[Au(C₂H₅NO₂)(OH)(H₂O)₂]²⁺(aq) (square planar, singlet, ligand bound by 1 amine N, protonated at carboxyl O; ligand, in any protonation state: glycinate) was studied in ωB97M-V/SMD//B3LYP-D4 with 12 explicit outer waters (remark: a structure keeps a stray imaginary mode), where its intrinsic atomic orbital charge summed over the explicit outer waters equals 0.55 e.
An O atom (bonded to 1 Ga and 2 Zn; 3.14 Å from the defect) at an O vacancy holding two H (charge 0; as two H on metals; the missing O was bonded to 2 Ga and 2 Zn; nearest metals Ga at 1.9 Å, Zn at 2.3 Å, Zn at 2.7 Å, Zn at 3.0 Å and Ga at 3.0 Å) in amorphous Ga-Zn oxide (Ga:Zn = 1:1) was studied in LAK on r2SCAN geometries (remark: such values missed their lab check; a learned potential made the glass), where its ¹⁷O quadrupole coupling C_Q (eQV_zz/h) equals 3.79 MHz.
gaseous HfCl4(C2H4) (name: tetrachloro(ethylene)hafnium) was studied in B2GP-PLYP-D3(BJ)//ωB97X-D3(BJ) (remark: not checked against measurements; DFT may falsely share the charge between the ion's pieces), where its first adiabatic ionization energy (cation fragmented but still loosely held together) equals 9.81 eV.
2H-MoSe₂ (P63/mmc) with a substitutional P_Se density of 6.7×10²⁰ cm⁻³ (2.08% of the Se sublattice) (periodically doped bulk layered solid, neutral dopants, cell held at the pristine r2SCAN+rVV10 size and shape, no spin-orbit interaction) was studied in TASK on r2SCAN+rVV10 geometries (remark: not checked against measurements), where its valence band maximum minus Fermi energy for the pristine crystal with an equal number of holes in the rigid-band picture equals 0.305 eV and its N(EF) of the undoped host with rigid bands at the same hole concentration equals 3.7e+21 per eV per cm³.
Within r2SCAN+rVV10, Ag_1 on clean TiN(100) (remark: the program warned about an electronic state) is found to have a nearest Ti neighbor distance at the minimum-energy binding site of 2.88 Å, a Δz from the clean surface's topmost atom, at the most stable binding site of 2.40 Å, a Bader charge in the most favourable adsorption site of -0.39 e and an unsigned Hirshfeld spin moment of the adatom in its ground-state adsorption site of 0.00 Bohr magnetons.
The etch step (*O)2SiF2 + HCl(g) + H2O(g) → (*O)SiClF2 + *OH + H2O(g) (HCl breaking the Si-O back bond, with H2O as the proton's relay; once the site has reacted with 1 HF) on amorphous SiO₂ (4.1 OH/nm²) (reactant-state bonds at one Si centre: r(Si–F) = 1.57/1.58 Å, r(Si–O) = 1.59/1.61 Å, cell area = 1.45 nm²) was studied in ωB97M-V//r2SCAN+rVV10 (remark: r2SCAN+rVV10 missed its lab check on barriers; one patch of a glass that a learned potential made; one site of one small amorphous model; the surface is metastable, as it has a lower form), where its energy barrier from the adsorbed state equals 0.90 eV, its saddle-point energy relative to the separated reactants equals -0.13 eV, its transition-state energy relative to the adsorbed products equals 0.34 eV and its overall energy barrier, desorption included (largest energy rise from any state to any later state) equals 1.05 eV.
the gas-phase ion-pair formation e⁻ + TiCpH → TiCp⁺ + H⁻ + e⁻ was studied in PBE0-D3(BJ)//ωB97X-D3(BJ) (remark: not checked against measurements), where its thermodynamic threshold (T = 0 K) equals 7.95 eV.
An O atom (bonded to 1 Ga and 3 Zn at 1.84 to 2.04 Å) in amorphous In-Ga-Zn oxide (In:Ga:Zn = 1:3:6) (defect-free, quenched sample 1) was studied in r2SCAN with semicore states (remark: such values missed their lab check; a learned potential made the glass), where its ¹⁷O quadrupole coupling C_Q (eQV_zz/h) equals -2.27 MHz.
Within r2SCAN+rVV10, Cu(100) slab, initially bare, with O surface coverage of 11.8 atoms per square nanometre (1.01 nm² surface cell) (remark: a rebuilt layer, which a real surface needn't reach) is found to have a mean net atomic charge (Bader) before modification, surface Cu that gains 2 added O neighbors of -0.01 e, a post-modification mean Bader charge of surface Cu bound to 2 added O of 0.51 e, an average initial length of the Cu–Cu back bonds left unbroken by the modification, for surface Cu atoms that bond to 2 added O of 2.510 Å and an average length of the unbroken Cu–Cu back bonds after surface modification, for surface Cu atoms with 2 added O attached of 2.587 Å.
Within r2SCAN on r2SCAN+rVV10 geometries, a Si atom (bonded to 4 F) of intact adsorbed SiF4 on bare, unpassivated (101̄0) AlN (1.08 nm⁻² coverage) (remark: at best metastable, as a reacted form is lower) is found to have a Q_Bader of Si (ground state) of 3.27 e.
Within PBEsol, the band of the N-H stretch of hydrogen-bonded NH2 bonded to two Si (2 modes per cell) at the reacting site after the step N-MoF5* + N2H4 → N-MoF4(NHNH2)* + HF (earlier: MoF6 binds at N-H and loses F as HF; one surface proton had also moved) on β-Si3N4(0001) with 6.0 NH2 and 6.0 NH per nm² (1.5 nm² cell) (remark: not checked against measurements; the product may have lower forms) is found to have an infrared intensity per cell for polarization perpendicular to the surface of 190 km/mol.
LaCu₂Si₂ (I4/mmm) (geometry optimized at the r²SCAN level) was studied in PBEsol + Boltzmann transport with a constant relaxation time (remark: the same calculation in r2SCAN missed its lab check on Hall coefficients for a constant mean free path), where its 295 K ordinary Hall coeff. (low field, B along a, − for electrons, + for holes) equals 3.24 ×10⁻¹⁰ m³/C, its initial slope dρ_H/dB of the ordinary Hall resistivity at 295 K for B ∥ c (negative if electron-like) equals 1.23 ×10⁻¹⁰ m³/C and its directionally averaged low-field Hall coefficient R0 at T = 295 K equals 2.57 ×10⁻¹⁰ m³/C.